First-principles data

HSE06 hybrid DFT run on hexagonal BN, complex of a B-on-N antisite defect and a N-on-B antisite defect, at the measured lattice, charge +1, spin 1/2, about Cs symmetry, nucleus: N with 1 N at 1.34 Å and 2 B at 1.38 to 1.55 Å, part of the defect, 1.34 Å from the atom with the most spin finished: isotropic part of the nitrogen-14 hyperfine tensor = 11.3 MHz, dipolar hyperfine coupling T of ¹⁴N (A∥ = A_iso + 2T) = 17.7 MHz, ¹⁴N nuclear quadrupole coupling constant = -3.73 MHz, nuclear quadrupole coupling asymmetry η = 0.89, ∫(ρ↑ − ρ↓) dV over the atom's Voronoi cell = 0.315 electrons, PAW-sphere s spin population of the atom = 0.008 electrons
HSE06 hybrid DFT run on hexagonal GaN, complex of substitutional Mg on the Ga site and substitutional Mg on the Ga site, charge -1, spin 1/2, about Cs symmetry, nucleus: N with 2 Ga at 1.93 Å and 2 Mg at 2.10 to 2.14 Å, with the most spin finished: isotropic part of the nitrogen-14 hyperfine tensor = 19.2 MHz, dipolar hyperfine coupling T of ¹⁴N (A∥ = A_iso + 2T) = 33.3 MHz, ¹⁴N nuclear quadrupole coupling constant = 4.74 MHz, nuclear quadrupole coupling asymmetry η = 0.44, ∫(ρ↑ − ρ↓) dV over the atom's Voronoi cell = 0.717 electrons, PAW-sphere s spin population of the atom = 0.016 electrons
HSE06 hybrid DFT run on w-AlN, complex of substitutional Hf on the Al site and the H interstitial, charge +1, spin 1/2, about Cs symmetry, nucleus: N with 3 Al at 1.90 to 1.92 Å and 1 Hf at 2.06 Å, 2.19 Å from the atom with the most spin (remark: this charge is never the stable one) finished: isotropic part of the nitrogen-14 hyperfine tensor = 6.67 MHz, dipolar hyperfine coupling T of ¹⁴N (A∥ = A_iso + 2T) = 3.05 MHz, ¹⁴N nuclear quadrupole coupling constant = -0.79 MHz, nuclear quadrupole coupling asymmetry η = 0.09, ∫(ρ↑ − ρ↓) dV over the atom's Voronoi cell = 0.052 electrons, PAW-sphere s spin population of the atom = 0.003 electrons